Simulation summary

We ran r2SCAN meta-GGA on rhombohedral ZrSrP2 (R-3m, #166) and found that its κ-weighted median phonon MFP (r2SCAN, BTE, 300 K) is 28.4 nm, its Γ_4ph/Γ_total of heat-carrying phonons at 300 K (r2SCAN, BTE) is 6.2 % and its lattice thermal conductivity enhancement on isotopic purification at 300 K (r2SCAN) is 2.4 %.
When orthorhombic MoTiN2 (Pmmn, #59) is calculated with r2SCAN meta-GGA, the κ-weighted median phonon MFP (r2SCAN, BTE, 300 K) is 104.9 nm and the Γ_4ph/Γ_total of heat-carrying phonons at 300 K (r2SCAN, BTE) is 2.0 %.
We ran r2SCAN meta-GGA on Mg3SnO (Pm-3m) and found that its κ-weighted median phonon MFP (r2SCAN, BTE, 300 K) is 7.0 nm and its Γ_4ph/Γ_total of heat-carrying phonons at 300 K (r2SCAN, BTE) is 10.7 %.
We ran r2SCAN meta-GGA on monoclinic FeNa3O3 (P2_1/c, #14) and found that its κ-weighted median phonon MFP (r2SCAN, BTE, 300 K) is 17.6 nm and its Γ_4ph/Γ_total of heat-carrying phonons at 300 K (r2SCAN, BTE) is 10.1 %.
When trigonal VMg2O3 (P-3m1, #164) is calculated with r2SCAN meta-GGA, the κ-weighted median phonon MFP (r2SCAN, BTE, 300 K) is 26.6 nm and the four-phonon contribution to the total scattering rate of heat-carrying phonons at 300 K (r2SCAN) is 7.03 %.
We ran r2SCAN meta-GGA on β-PbO2 (P4_2/mnm, #136) and found that its κ-weighted median phonon MFP (r2SCAN, BTE, 300 K) is 28.3 nm and its Γ_4ph/Γ_total of heat-carrying phonons at 300 K (r2SCAN, BTE) is 11.0 %.
When LaRhI (P-3m1) is calculated with r²SCAN+rVV10, the κ-weighted median phonon MFP (r2SCAN, BTE, 300 K) is 16.0 nm and the Γ_4ph/Γ_total of heat-carrying phonons at 300 K (r2SCAN, BTE) is 7.7 %.
We ran r2SCAN meta-GGA on orthorhombic NiY2BaO5 (Immm, #71) and found that its κ-weighted median phonon MFP (r2SCAN, BTE, 300 K) is 7.7 nm and its Γ_4ph/Γ_total of heat-carrying phonons at 300 K (r2SCAN, BTE) is 11.3 %.
When tetragonal InHg2AgTe4 (I-42m, #121) is calculated with r²SCAN+rVV10, the κ-weighted median phonon MFP (r2SCAN, BTE, 300 K) is 15.2 nm and the Γ_4ph/Γ_total of heat-carrying phonons at 300 K (r2SCAN, BTE) is 42.1 %.
We ran r2SCAN meta-GGA on Li2EuSiTe4 (I-42m) and found that its κ-weighted median phonon MFP (r2SCAN, BTE, 300 K) is 11.6 nm and its Γ_4ph/Γ_total of heat-carrying phonons at 300 K (r2SCAN, BTE) is 13.7 %.
We ran r²SCAN+rVV10 on rhombohedral Ge2Se3 (R-3m, #166) and found that its κ-weighted median phonon MFP (r2SCAN, BTE, 300 K) is 9.4 nm and its Γ_4ph/Γ_total of heat-carrying phonons at 300 K (r2SCAN, BTE) is 6.0 %.
When Hg3CdTe4 (P-43m) is calculated with r²SCAN+rVV10, the κ-weighted median phonon MFP (r2SCAN, BTE, 300 K) is 6.1 nm and the Γ_4ph/Γ_total of heat-carrying phonons at 300 K (r2SCAN, BTE) is 51.2 %.